{"formula": "La₅As₄Bi", "sg": "R3̄m", "case": "neutral missing lanthanum atom (v_{La}) (site 2 of 3), supercell size: 40 atoms", "xc": "r2SCAN meta-GGA", "mean outward shift of the defect site's first shell of neighbours [Å]": -0.008, "largest shift of a host atom [Å]": 0.137}
{"formula": "Pt2B", "sg": "P63/mmc", "case": "Hf substituting for Pt, 2.78% Hf", "xc": "DFT (PBEsol)", "density of states within about 0.4 eV of the Fermi level [states/eV per atom]": 0.462}